First-principles data

crystal; space group; system; functional; result
B2 NiMn; Pm-3m; +1.6% uniaxial strain along [110]; MEAM (force field); "strain energy Es -3.589 meV atom⁻¹; uniaxial tensile stress (negative in compression) -2.344 GPa"
tetragonal Zn3CoN; #123; -1% uniaxial strain parallel to [001]; SevenNet-0 (machine-learned potential); "strain energy Es 0.616 meV atom⁻¹; uniaxial tensile stress (negative in compression) -1.582 GPa"
monoclinic ZnWO4; -; -2% uniaxial strain parallel to [010]; PBEsol; "strain energy Es 2.026 meV atom⁻¹; uniaxial tensile stress (negative in compression) -3.020 GPa"
zinc-blende GaN; F-43m; +1.2% biaxial strain in the (110) plane; PBEsol; "strain energy Es 3.982 meV atom⁻¹; mean in-plane normal stress in the tension-positive convention 4.757 GPa"
HgZnCdSe3; Cc; -2% uniaxial strain along [010]; r2SCAN+D3(BJ)-ATM; "strain energy Es 1.757 meV atom⁻¹; uniaxial tensile stress (negative in compression) -1.059 GPa"
rhombohedral In3Al2N2P3; #160; +1.2% uniaxial strain parallel to [1-100]; PBEsol; "strain energy Es 0.915 meV atom⁻¹; uniaxial tensile stress (negative in compression) 1.255 GPa"
tetragonal B2NP; #122; -2% uniaxial strain parallel to [100]; vdW-DF-cx; "strain energy Es 4.767 meV atom⁻¹; uniaxial tensile stress (negative in compression) -8.712 GPa"
W3MoSe8; P-6m2; +2.4% biaxial strain in the (0001) plane; rVV10; "strain energy Es 14.89 meV atom⁻¹; mean in-plane normal stress in the tension-positive convention 4.487 GPa"